Simulation summary

formula & space group & case & theory & remark & result \\
\hline
Ga$_{2}$AlSb$_{3}$ & Imm2 & under uniaxial strain of +3% in the [100] direction, other dimensions fixed & GGA-PBE & - & softest optical mode frequency at q = 0 (negative if unstable) 55.81 cm-1 \\
Mn$_{2}$ZnCuIn$_{8}$ & P422 & - & MACE-MPA-0 (machine-learned potential) & - & softest optical mode frequency at q = 0 (negative if unstable) 45.94 cm-1 \\
TaNbP$_{2}$ & Imm2 & (010) in-plane biaxial strain of -1% & LDA & - & softest optical mode frequency at q = 0 (negative if unstable) 162.0 cm-1 \\
ScInYN$_{3}$ & P$\bar{3}$m1 & - & GGA-PBE & - & softest optical mode frequency at q = 0 (negative if unstable) 70.30 cm-1 \\
ScInO3 & R3c & at 6 GPa & GGA-PBEsol & - & softest optical mode frequency at q = 0 (negative if unstable) 145.7 cm-1; relative permittivity ε$_{r}$ (electronic contribution, averaged over directions) 4.747; static refractive index n(0) averaged over directions 2.179; Δn (n$_{e}$ − n$_{o}$) -0.076 \\
InGa$_{3}$Te$_{2}$Se$_{2}$ & P3m1 & (0001) in-plane biaxial strain of -1.6% & SevenNet-0+D3(BJ) (machine-learned potential) & - & softest optical mode frequency at q = 0 (negative if unstable) 14.79 cm-1 \\
Zr$_{3}$Mn$_{3}$Bi$_{2}$ & R32 & - & SevenNet-0 (machine-learned potential) & - & softest optical mode frequency at q = 0 (negative if unstable) 67.37 cm-1 \\
PtSe & P4$_{2}$/mmc & using the PtS cell parameters & MACE-MPA-0 (machine-learned potential) & - & softest optical mode frequency at q = 0 (negative if unstable) 67.76 cm-1 \\
PbTe & - & isolated sheet & LDA & - & softest optical mode frequency at q = 0 (negative if unstable) 34.60 cm-1 \\
LiScBi$_{2}$O$_{7}$ & C2 & - & LDA & - & softest optical mode frequency at q = 0 (negative if unstable) 42.76 cm-1 \\
B32 LiAl & - & - & LDA & - & softest optical mode frequency at q = 0 (negative if unstable) 284.8 cm-1 \\
Mg$_{5}$ZnO$_{6}$ & Cmmm & - & GGA-PBEsol & - & softest optical mode frequency at q = 0 (negative if unstable) 170.3 cm-1; relative permittivity ε$_{r}$ (electronic contribution, averaged over directions) 3.502; static refractive index n(0) averaged over directions 1.871 \\
In$_{2}$GaAs$_{3}$ & I$\bar{4}$m2 & (001) in-plane biaxial strain of +2.4%, no out-of-plane cell relaxation & PET-OMat-S (machine-learned potential) & - & softest optical mode frequency at q = 0 (negative if unstable) 53.13 cm-1 \\
Hf2GeSiO8 & I-4 & - & GGA-PBE & - & softest optical mode frequency at q = 0 (negative if unstable) 134.9 cm-1 \\
MgCdCl4 & - & sheet, +4% uniaxial strain in its plane, at right angles to a shortest lattice vector & LDA & doubtful & softest optical mode frequency at q = 0 (negative if unstable) 77.52 cm-1 \\
Hg$_{2}$Zn$_{2}$S$_{3}$Se & P3m1 & - & GGA-PBEsol & - & softest optical mode frequency at q = 0 (negative if unstable) 15.69 cm-1 \\
FeSe & - & isolated sheet, biaxial in-plane strain ε = +0.8% & PET-OMat-S (machine-learned potential) & - & softest optical mode frequency at q = 0 (negative if unstable) 126.4 cm-1 \\
zinc-blende GaP & F-43m & -1% uniaxial strain along [110] & GGA-PBEsol & - & softest optical mode frequency at q = 0 (negative if unstable) 356.9 cm-1 \\
LiBaAs & P-6m2 & -2.4% biaxial strain in the (0001) plane & RPBE & - & softest optical mode frequency at q = 0 (negative if unstable) 83.99 cm-1 \\
AgAlTe2O8 & P2/c & - & PET-MAD-S 1.6 (machine-learned potential) & - & softest optical mode frequency at q = 0 (negative if unstable) 74.07 cm-1 \\
Zn$_{2}$SSe & P$\bar{4}$m2 & (110) in-plane biaxial strain of +2.4%, no out-of-plane cell relaxation & PET-OMat-S+D3(BJ) (machine-learned potential) & - & softest optical mode frequency at q = 0 (negative if unstable) 78.86 cm-1 \\
PbZrO$_{3}$ & Pm$\bar{3}$m & using the PbTiO$_{3}$ cell parameters & GGA-PBEsol & - & softest optical mode frequency at q = 0 (negative if unstable) -220.4 cm-1 \\
YSc$_{2}$InN$_{4}$ & P2/m & - & PET-MAD-S 1.6+D3(BJ) (machine-learned potential) & - & softest optical mode frequency at q = 0 (negative if unstable) 128.1 cm-1 \\
CdPbS$_{2}$ & P3m1 & using the CdHgS$_{2}$ cell parameters & PBE+D3(BJ) & - & softest optical mode frequency at q = 0 (negative if unstable) -38.45 cm-1 \\